With DFT (PBEsol), we obtain for the (11-20) surface of KCaBiI6 [P312] (15.8 Å film) a conduction band minimum below the vacuum level of 4.1 eV. With DFT (PBEsol), we obtain for ordered AlP0.6Sb0.4(100) [Imm2, no. 44] (4.1 Å film) a conduction band minimum below the vacuum level of 3.8 eV. With hybrid DFT (HSE06), we obtain for the (110) surface of Sr2Sn3O8 [C2/m] (16.7 Å film) a conduction band minimum below the vacuum level of 2.9 eV. Calculations on CaAs2(010) [Pnma, no. 62] (3.8 Å film) with DFT (r2SCAN) yield a conduction band minimum below the vacuum level of 4.1 eV. Calculations on a sheet of HgTeCl [P-1] (2 layers) with r2SCAN+D3(BJ) yield a conduction band minimum below the vacuum level of 4.3 eV. Calculations on a neutral Pd vacancy in a sheet of PdSeO3 (40-atom cell) with HISS (remark: doubtful) yield a conduction band minimum below the vacuum level of 6.4 eV. With HSE06+D3(BJ), we obtain for a 2D sheet of Ta3CSe3 [R-3, no. 148] (1 layer) (remark: doubtful) a conduction band minimum below the vacuum level of 4.6 eV. With DFT (r2SCAN), we obtain for a 2D sheet of AlGeTe3 a conduction band minimum below the vacuum level of 3.9 eV. Calculations on a 2D sheet of Y2GeCl2 [R-3m, no. 166] (3 layers) with vdW-DF2 yield a conduction band minimum below the vacuum level of 4.5 eV. With DFT (PBEsol), we obtain for Rb2YScS4(11-20) [P-3m1, no. 164] (5.9 Å film) a conduction band minimum below the vacuum level of 2.6 eV. Calculations on the neutral point defect Pt_S in a sheet of platinum(IV) sulfide (PtS2) (36-atom cell) with DFT (r2SCAN) (remark: doubtful) yield a conduction band minimum below the vacuum level of 4.5 eV. With DFT (r2SCAN), we obtain for a 2D sheet of ZrP2O6F2 [P-3m1, no. 164] (2 layers) a conduction band minimum below the vacuum level of 3.4 eV.